Simulation summary

With rev-vdW-DF2, we obtain for the band of the O-H stretch of hydrogen-bonded OH bonded to Si (the higher in wavenumber of 2 such; one mode per cell) at the reacting site after the step O-H* + SiMe2(NMe2)2 → O-SiMe(NMe2)2* + CH4 on (101) surface of α-cristobalite SiO2 with 4.9 Q³ silanols/nm² (computational cell 1.6 nm² in area) (remark: such values missed their lab check in r2SCAN+rVV10; the product may have lower forms) a ν̃_harm of 3415 cm-1.
With RPBE at r2SCAN's lattice, we obtain for a H_i center in monoclinic zirconia (charge +1, C1 symmetry, local vibrational mode: the highest of 2, mainly a stretch of O-H) a ν_harm of 3447 cm-1.
Calculations on the band of the C-H stretch of CH3 bonded to N (the highest in wavenumber of 3 such; 3 modes per cell) at the reacting site after the step N-H* + Hf(NMe2)4 → N-Hf(NMe2)3* + HNMe2 on β-Si3N4(0001) surface terminated with 6.0 NH2 and 6.0 NH per nm² (computational cell 1.5 nm² in area) with rev-vdW-DF2 (remark: such values missed their lab check in r2SCAN+rVV10; the product may have lower forms) yield a harmonic vibrational frequency (intensity-weighted average) of 2997 cm-1.
With HSE06 at r2SCAN's lattice, we obtain for the Hf_Al–N_i center in aluminum nitride (charge -2, Cs symmetry, local vibrational mode: the 2nd highest of 3, mostly of atoms other than the defect's N) a harmonic vibrational frequency (72-site supercell, single k-point) of 1028 cm-1.